{"formula": "trigonal Sn2SiGe3", "sg": "P3m1", "case": "aluminum substituting for tin (next to 4 Sn), 1 in 12", "xc": "DFT (PBE)", "unit-cell parameter a [Å]": 4.189, "lattice parameter c [Å]": 21.15, "avg. dopant–NN distance (4 neighbors) [Å]": 2.632, "volumetric strain based on volume per atom [%]": -1.466}
{"formula": "orthorhombic TeO2", "sg": "P2_12_12_1", "case": "(010) facet, 4.9 Å film", "xc": "HSE06@PBE", "calculated band-gap energy [eV]": 4.50, "experiment": "bulk TeO2 (α, P41212): optical gap 3.75 eV"}